We ran DFT (PBEsol) on Na2BeO2 (space group #139) and found that its electron band mass is 0.43 m0.